According to r2SCAN, an O atom (bonded to 2 In, 1 Ga and 1 Zn; 2.86 Å from the defect) (the lower in coupling of 2 such) at an O vacancy holding one H (charge +1; as H on metal; the missing O was bonded to 2 In and 1 Zn; nearest metals In at 2.1 Å, In at 2.1 Å, Zn at 2.2 Å, In at 3.2 Å and Zn at 3.2 Å) in amorphous InGaZnO_x (In/Ga/Zn molar ratio 5/1/3) (remark: such values missed their lab check; a learned potential made the glass) has a C_Q(¹⁷O) of -1.43 MHz and a quadrupole asymmetry parameter η of 0.24.
According to LAK on r2SCAN geometries, an O atom (bonded to 2 In and 1 Ga; 3.82 Å from the defect) at an O vacancy holding two H (charge +2; as one H on metal and a hydroxyl; the missing O was bonded to 3 In and 1 Ga; nearest metals Ga at 1.9 Å, In at 2.3 Å, In at 2.4 Å, In at 2.6 Å and In at 3.5 Å) in amorphous InGaZnO<sub>4</sub> with a low mass density of 5.53 g cm⁻³ (remark: such values missed their lab check; a learned potential made the glass; includes a lasting rearrangement of the glass) has a C_Q(¹⁷O) of 5.63 MHz.
According to HSE06 on r2SCAN geometries, an O atom (bonded to 2 In and 1 Ga; 2.91 Å from the defect) at interstitial H (charge -1; as a hydroxyl; nearest metals Zn at 2.4 Å, Zn at 2.6 Å, Ga at 2.7 Å, In at 2.8 Å and In at 2.8 Å) in amorphous InGaZnO_x (In/Ga/Zn molar ratio 4/2/3) (remark: such values missed their lab check; a learned potential made the glass; metals trap two of the electrons, and in HSE06 such forms are almost never as stable as charge +1) has a C_Q(¹⁷O) of 4.80 MHz.
According to r2SCAN, an O atom (bonded to 2 In, 1 Ga and 1 Zn; 2.92 Å from the defect) at an O vacancy holding one H (charge -1; as H on metal; the missing O was bonded to 3 In; nearest metals Ga at 1.6 Å, In at 2.1 Å, In at 2.1 Å, In at 2.2 Å and In at 3.9 Å) in amorphous InGaZnO_x (In/Ga/Zn molar ratio 10/1/1) (remark: such values missed their lab check; a learned potential made the glass; it may ionize in a larger cell; metals trap two of the electrons, and in HSE06 such forms are almost never as stable as charge +1) has a C_Q(¹⁷O) of 2.50 MHz and a quadrupole asymmetry parameter η of 0.34.
According to HSE06 on r2SCAN geometries, an O atom (bonded to 1 In and 2 Ga; to 3 Ga without the defect; 1.90 Å from the defect) at an O vacancy (charge +2; the missing O was bonded to 2 In and 1 Ga; nearest metals In at 2.1 Å, In at 2.4 Å, Ga at 2.6 Å, Ga at 3.6 Å and In at 3.7 Å) in amorphous ternary oxide containing indium and gallium in a mole ratio of 1 to 1 (remark: such values missed their lab check; a learned potential made the glass; includes a lasting rearrangement of the glass) has a C_Q(¹⁷O) of 6.19 MHz.